Q: What does DFT (PBEsol) give for C2N2VW3 (P3m1)?
A: The near-Fermi-level density of states (DOS, window half-width ≈ 0.2 eV) is 0.268 states/eV per atom.

Task: estimate the DFT (r2SCAN) result for ScTi3Bi2P2 (P3m1).
Answer: near-Fermi-level density of states (DOS, window half-width ≈ 0.2 eV) 0.646 states/eV per atom

Task: estimate the v2-sregTM result for Ag3Au4Pd (I4/mmm) (+1.2% biaxial strain in the (001) plane).
Answer: near-Fermi-level density of states (DOS, window half-width ≈ 0.2 eV) 0.300 states/eV per atom

Q: What does DFT-LDA give for face-centered cubic iridium (+1.5% biaxial strain in the (110) plane)?
A: The near-Fermi-level density of states (DOS, window half-width ≈ 0.2 eV) is 0.907 states/eV per atom, the Fermi-surface average of vF is 7.923 10⁵ m/s, the ΔE vs. the undeformed cell is 16.15 meV per atom and the mean biaxial stress (tension positive) is 12.12 GPa.

Q: What does HSEsol give for Ag5In4Ni (C2/m) (+2.4% biaxial strain in the (001) plane, other dimensions held)?
A: The near-Fermi-level density of states (DOS, window half-width ≈ 0.2 eV) is 0.359 states/eV per atom and the mean biaxial stress (tension positive) is 3.511 GPa.

Task: estimate the WC result for Ge6MoZr2 (C222).
Answer: near-Fermi-level density of states (DOS, window half-width ≈ 0.2 eV) 0.290 states/eV per atom

Task: estimate the SCAN result for MgLa2FeO6 (C2/m) (at 6 GPa).
Answer: near-Fermi-level density of states (DOS, window half-width ≈ 0.2 eV) 0.413 states/eV per atom, spin polarization around the Fermi energy -100 % and largest local spin magnetic moment μ_spin 1.646 μ_B

Q: What does DFT (PBEsol) give for CoAgAl2 (Fm-3m)?
A: The near-Fermi-level density of states (DOS, window half-width ≈ 0.2 eV) is 0.568 states/eV per atom, the Fermi-surface average of vF is 5.301 10⁵ m/s, the isotropic shear modulus μ (Hill approximation) is 46.95 GPa, the VRH Young's modulus is 127.4 GPa, the elastic stiffness constant C11 is 175.3 GPa and the elastic stiffness constant C12 is 134.8 GPa.

Task: estimate the PBEsol+SOC result for NbZrN2 (P-6m2).
Answer: near-Fermi-level density of states (DOS, window half-width ≈ 0.2 eV) 0.380 states/eV per atom

Task: estimate the HISS result for CaNb2In4 (I4/mmm).
Answer: near-Fermi-level density of states (DOS, window half-width ≈ 0.2 eV) 0.295 states/eV per atom, isotropic shear modulus μ (Hill approximation) 60.77 GPa, VRH Young's modulus 151.1 GPa, elastic stiffness constant C11 148.7 GPa, elastic stiffness constant C12 86.67 GPa and elastic stiffness constant C13 49.01 GPa

Q: What does r2SCAN-L give for cubic Laves phase Co2Nb?
A: The near-Fermi-level density of states (DOS, window half-width ≈ 0.2 eV) is 1.595 states/eV per atom.

Q: What does mBEEF give for LuTeSe2O (P4/nmm)?
A: The near-Fermi-level density of states (DOS, window half-width ≈ 0.2 eV) is 0.138 states/eV per atom.

Q: What does WC give for Ti5Mg2 (C2/m) (+1.5% uniaxial strain along [010])?
A: The near-Fermi-level density of states (DOS, window half-width ≈ 0.2 eV) is 1.351 states/eV per atom.

Q: What does rVV10 give for FeGaNi2 (P4/mmm) (at 2.5 GPa)?
A: The near-Fermi-level density of states (DOS, window half-width ≈ 0.2 eV) is 0.899 states/eV per atom, the Fermi-surface average of vF is 1.951 10⁵ m/s, the spin polarization around the Fermi energy is -76.06 %, the largest local spin magnetic moment μ_spin is 2.434 μ_B, the magnetocrystalline anisotropy per atom (positive favours an easy axis over an easy plane) is 0.063 meV per atom and the magnetocrystalline anisotropy energy density (positive for an easy axis) is 0.858 MJ/m³.

Task: estimate the DFT (PBEsol) result for Br2Cl4KMoRb (C2) (+1.2% uniaxial strain along [001]).
Answer: near-Fermi-level density of states (DOS, window half-width ≈ 0.2 eV) 0.588 states/eV per atom, spin polarization around the Fermi energy 100 %, largest local spin magnetic moment μ_spin 1.424 μ_B, ΔE vs. the undeformed cell 0.233 meV per atom and axial stress under uniaxial loading (tensile positive) 0.192 GPa

Task: estimate the HISS result for Al3Fe5 (Cmmm) (+1.5% uniaxial strain along [001]) (remark: doubtful: the cells may be in different spin or electronic states, so their differences needn't come from the stated change).
Answer: near-Fermi-level density of states (DOS, window half-width ≈ 0.2 eV) 0.213 states/eV per atom, spin polarization around the Fermi energy 3.98 % and largest local spin magnetic moment μ_spin 2.914 μ_B

Task: estimate the DFT (PBEsol) result for vanadium(IV) oxide (Fm-3m).
Answer: near-Fermi-level density of states (DOS, window half-width ≈ 0.2 eV) 0.668 states/eV per atom, Fermi-surface average of vF 1.457 10⁵ m/s, spin polarization around the Fermi energy 100 % and largest local spin magnetic moment μ_spin 1.091 μ_B

Q: What does WC give for InPd7 (I4/mmm) (-4.5% uniaxial strain along [001])?
A: The near-Fermi-level density of states (DOS, window half-width ≈ 0.2 eV) is 1.275 states/eV per atom.

Task: estimate the HISS result for Au4FeGa2Mn (P4/mmm).
Answer: near-Fermi-level density of states (DOS, window half-width ≈ 0.2 eV) 0.236 states/eV per atom, spin polarization around the Fermi energy -20.06 % and largest local spin magnetic moment μ_spin 4.492 μ_B

Task: estimate the DFT (r2SCAN) result for Ag3GdIn3Y2 (Amm2) (+0.5% biaxial strain in the (001) plane).
Answer: near-Fermi-level density of states (DOS, window half-width ≈ 0.2 eV) 0.410 states/eV per atom, spin polarization around the Fermi energy -7.39 % and largest local spin magnetic moment μ_spin 6.871 μ_B

Task: estimate the DFT (r2SCAN) result for NSc3 (R-3c) (-1.5% biaxial strain in the (10-10) plane, other dimensions held).
Answer: near-Fermi-level density of states (DOS, window half-width ≈ 0.2 eV) 1.133 states/eV per atom, ΔE vs. the undeformed cell 6.346 meV per atom and mean biaxial stress (tension positive) -3.622 GPa

In the lab, unstrained Co2MnSi (Heusler, Fm-3m) shows an ordered moment of 3.57 μB (for Mn).
Q: What does PBEsol+SOC give for Co2MnSi (Fm-3m) (on the lattice of MnRh2Si)?
A: The near-Fermi-level density of states (DOS, window half-width ≈ 0.2 eV) is 0.410 states/eV per atom, the largest local spin magnetic moment μ_spin is 3.194 μ_B, the maximum on-site orbital magnetic moment (absolute value) is 0.030 μ_B and the Fermi-surface average of vF is 4.162 10⁵ m/s.

Q: What does AM05 give for Lu3Si2Zn4 (P-62m)?
A: The near-Fermi-level density of states (DOS, window half-width ≈ 0.2 eV) is 0.341 states/eV per atom.

Q: What does v2-sregTM give for 1T-MoS2 (P-3m1)?
A: The near-Fermi-level density of states (DOS, window half-width ≈ 0.2 eV) is 0.424 states/eV per atom and the Fermi-surface average of vF is 3.833 10⁵ m/s.